Calculated properties

We ran HSE06 + Boltzmann transport with a constant relaxation time on orthorhombic La11Ni4In9 in Cmmm, orthorhombic (r2SCAN structure, axes c < a < b) (remark: the same calculation in r2SCAN missed its lab check on Hall coefficients for a constant mean free path; the mean Hall coefficient's sign depends on the scattering that is assumed; may not be converged; so anisotropic that a polycrystal's value can lie far from the mean) and found that its ordinary weak-field Hall coefficient at 295 K (negative if electron-like) (field along a) is -8.31 ×10⁻¹⁰ m³/C, its ordinary weak-field Hall coefficient at 295 K (negative if electron-like) (field along b) is -7.27 ×10⁻¹⁰ m³/C, its ordinary weak-field Hall coefficient at 295 K (negative if electron-like) (field along c) is -17.9 ×10⁻¹⁰ m³/C and its ordinary weak-field Hall coefficient at 295 K (negative if electron-like) (averaged over directions) is -11.2 ×10⁻¹⁰ m³/C. We ran PBEsol + Boltzmann transport with a constant mean free path on orthorhombic LuRhIn in Pnma, orthorhombic (r2SCAN structure, axes b < a < c) (remark: the same calculation in r2SCAN missed its lab check; so anisotropic that a polycrystal's value can lie far from the mean) and found that its ordinary weak-field Hall coefficient at 295 K (negative if electron-like) (field along a) is 4.22 ×10⁻¹⁰ m³/C, its ordinary weak-field Hall coefficient at 295 K (negative if electron-like) (field along b) is 2.56 ×10⁻¹⁰ m³/C, its ordinary weak-field Hall coefficient at 295 K (negative if electron-like) (field along c) is 2.39 ×10⁻¹⁰ m³/C and its ordinary weak-field Hall coefficient at 295 K (negative if electron-like) (averaged over directions) is 3.06 ×10⁻¹⁰ m³/C.